- Si(100)-(2×1):F with one F on each dimer atom, etch step (*Ge)(*Si)SiF2 + HF(g) → (*Si)SiF3 + *GeH (HF breaking the Si-Ge back bond; once the site has reacted with 1 F2; Ge in place of one of the site's Si neighbours), in-plane supercell area: 1.18 nm2: r2SCAN+rVV10 (remark: not checked against measurements) adsorption energy E_ads prior to reaction, with negative values for exothermic adsorption -0.37 eV, reaction energy relative to the separated reactants -1.18 eV
- hydroxylated α-cristobalite SiO₂(101) with 4.9 single silanols per nm², reaction O-H* + SiMe3(NC4H8) → O-SiMe2(NC4H8)* + CH4 (first ligand exchange), 1.63 nm² simulation cell: r2SCAN+rVV10 (remark: not checked against measurements) E_ads of the unreacted molecule (negative = bound) -1.06 eV, energy of reaction between isolated reactants and isolated products -1.85 eV, overall reaction energy at the best site found, separated reactants to separated products -2.13 eV, reaction energy ΔE, separated reactants → adsorbed products (before desorption) -2.02 eV, energy cost of desorbing the gaseous product from the surface 0.17 eV
- hydrogen-passivated silicon (001) surface with 2×1 periodicity, reaction SiHCl(g) + H* → SiH2Cl* (insertion in a surface bond) at a surface Ge atom next to Ge, 2.36 nm² simulation cell: ωB97M-V//r2SCAN+rVV10 (remark: not checked against measurements) E_ads of the unreacted molecule (negative = bound) -0.71 eV, reaction energy from separated reactants to product -2.43 eV
- hydrogen-passivated germanium (001) surface with 2×1 periodicity, reaction GeH2(g) + H* → GeH3* (insertion in a surface bond) at a surface Ge atom, 2.56 nm² simulation cell: HSE06-D3(BJ)//r2SCAN+rVV10 (remark: not checked against measurements) E_ads of the unreacted molecule (negative = bound) -1.12 eV, reaction energy from separated reactants to product -2.44 eV